Simulation summary

r2SCAN+rVV10 predicts that tricarbonyl(1,3-cyclohexadiene)ruthenium adsorbed on a full inhibitor layer of acetic acid (bound by AcOH → C2H3O2* + ½ H2; 6.7 per nm²), less one molecule per cell, on clean (111) surface of copper (supercell area of 1.48 nm²) (remark: not checked against measurements) has an energy change on adsorption of the intact molecule (negative if bound) of -0.68 eV.

HSE06-D3(BJ)//r2SCAN+rVV10 predicts that MoO2Cl2 adsorbed on a full inhibitor layer of phenylphosphonic acid (bound by PhPO3H2 + OH* → PC6H6O3* + H2O; 3.4 per nm²), less one molecule per cell, on amorphous SiO2 with 4.1 OH per nm² (1.45 nm² cell) (remark: not checked against measurements; one patch of a glass that a learned potential made; the slab has a lower form) has an energy change on adsorption of the intact molecule (negative if bound) of -1.53 eV.

ωB97M-V//r2SCAN+rVV10 predicts that (cyclopentadienyl)tris(dimethylamido)hafnium adsorbed on β-Si<sub>3</sub>N<sub>4</sub>(0001) surface with 6.0 Cl atoms and 6.0 NH groups per nm² (supercell area of 1.50 nm²) (remark: not checked against measurements) has an energy change on adsorption of the intact molecule (negative if bound) of -0.73 eV.

optB88-vdW//r2SCAN+rVV10 gives MoO2Cl2 adsorbed on a full inhibitor layer of 1,3-diisopropylimidazol-2-ylidene (bound by IiPr → C9H15N2* + ½ H2; 1.7 per nm²), less one molecule per cell, on bare TiN(100) (1.78 nm² cell) (remark: not checked against measurements; its electronic state is in doubt) an energy change on adsorption of the intact molecule (negative if bound) of -4.66 eV.

r2SCAN+rVV10 gives (cyclopentadienyl)indium adsorbed on a full inhibitor layer of (dimethylamino)trimethylsilane (bound by SiMe3(NMe2) + H* → SiC3H9* + C2H7N; 2.5 per nm²) on amorphous HfO<sub>2</sub> with 6.7×10¹⁴ OH/cm² (supercell area of 1.19 nm²) (remark: not checked against measurements; one patch of a glass that a learned potential made) an energy change on adsorption of the intact molecule (negative if bound) of -0.67 eV.

ωB97M-V//r2SCAN+rVV10 predicts that HfCl4 adsorbed on a full inhibitor layer of ethanol (bound by EtOH + OH* → C2H5O* + H2O; 3.4 per nm²) on amorphous MoO3 with 4.1 OH per nm² (a model of molybdenum's native oxide) (1.46 nm² cell) (remark: not checked against measurements; its electronic state is in doubt; one patch of a glass that a learned potential made) has an energy change on adsorption of the intact molecule (negative if bound) of -1.49 eV.

optB88-vdW//r2SCAN+rVV10 predicts that tetraisopropoxohafnium adsorbed on a full inhibitor layer of butanethiol (bound by BuSH → C4H9S* + ½ H2; 6.1 per nm²) on clean (110) surface of tungsten (supercell area of 1.48 nm²) (remark: not checked against measurements) has an energy change on adsorption of the intact molecule (negative if bound) of -1.01 eV.

rev-vdW-DF2//r2SCAN+rVV10 predicts that H2 adsorbed on a full inhibitor layer of butanoic acid (bound by nPrCOOH → C4H7O2* + ½ H2; 6.3 per nm²) on clean (0001) surface of ruthenium (supercell area of 1.57 nm²) (remark: r2SCAN+rVV10 missed its lab check on layers' densities and losses) has an energy change on adsorption of the intact molecule (negative if bound) of -0.36 eV.

rev-vdW-DF2//r2SCAN+rVV10 gives tetrakis(dimethylamido)hafnium adsorbed on a full inhibitor layer of (dimethylamino)trimethylsilane (bound by SiMe3(NMe2) → SiC3H9* + C2H6N*; 1.3 per nm²), less one molecule per cell, on clean C54-TiSi<sub>2</sub>(001) surface (supercell area of 1.57 nm²) (remark: not checked against measurements; includes a rearrangement of the surface; the slab has a lower form) an energy change on adsorption of the intact molecule (negative if bound) of -2.94 eV.

rev-vdW-DF2//r2SCAN+rVV10 gives H2 adsorbed on hydroxylated monoclinic ZrO2(-111), with 4.5 bridging OH per nm², carrying the product of O-H* + MoO2(acac)2 → O-MoO2(acac)* + Hacac (supercell area of 1.33 nm²) (remark: not checked against measurements) an energy change on adsorption of the intact molecule (negative if bound) of -0.14 eV.